| compound | symmetry | case | theory | remark | result |
|---|---|---|---|---|---|
| HfTiB₄ | P6/mmm, No. 191 | - | r2SCAN | - | density of states within about 0.2 eV of the Fermi level 0.120 states/eV per atom; shear modulus (Hill average) 260.2 GPa; Young's modulus (Hill average) 585.0 GPa; elastic constant C11 649.9 GPa; elastic constant C12 59.08 GPa; elastic constant C13 116.7 GPa |
| NiCu₄ | I4/m, No. 87 | - | r2SCAN+rVV10 | - | density of states within about 0.4 eV of the Fermi level 0.499 states/eV per atom |
| Ta₅W | P4/mmm, No. 123 | - | SevenNet-l3i5 (machine-learned potential) | - | formation energy -0.04 eV per atom |
| TiMo₂N | P4/nmm, No. 129 | - | PET-OMAD-S (machine-learned potential) | - | shear modulus (Hill average) 112.7 GPa; Young's modulus (Hill average) 294.3 GPa; elastic constant C11 388.6 GPa; elastic constant C12 149.4 GPa; elastic constant C13 185.6 GPa; elastic constant C33 474.3 GPa |
| PbSn₂ZnTe₄ | C2/m, No. 12 | on the lattice of CdSn2ZnTe4 | r2SCAN+SOC | - | density of states within about 0.2 eV of the Fermi level 0.188 states/eV per atom |
| Ba2GeI6 | R-3m | - | r2SCAN+D3(BJ) | - | volume 46.3 Å³ per atom |
| Pb3SiGe4 | R3m | on the lattice of Sn3SiGe4 | PET-OMAD-S (machine-learned potential) | without LO-TO splitting | highest zone-center phonon 371 cm⁻¹ |
| Cd₄ZnS₂Se₃ | Imm2, No. 44 | - | Stillinger-Weber (force field) | - | shear modulus (Hill average) 34.82 GPa; Young's modulus (Hill average) 87.65 GPa; Poisson's ratio (Hill average) 0.259; longitudinal speed of sound in a polycrystal 4.484 km/s; transverse speed of sound in a polycrystal 2.558 km/s; elastic Debye temperature 287.7 K |
| Zr₃SeS₅ | R3, No. 146 | - | optPBE-vdW | - | formation energy -1.68 eV per atom |
| CsMgAgTe₂ | Cmme, No. 67 | - | r2SCAN | - | theoretical band gap 2.68 eV |
| Co4N | Pm-3m | -1% uniaxial strain along [111] | PBEsol | - | lowest optical phonon at the zone centre (negative if imaginary) 106.3 cm⁻¹ |
| Al₂TeSe | C2, No. 5 | - | SevenNet-l3i5 (machine-learned potential) | - | transverse speed of sound in a polycrystal 2.597 km/s; elastic Debye temperature 304.4 K |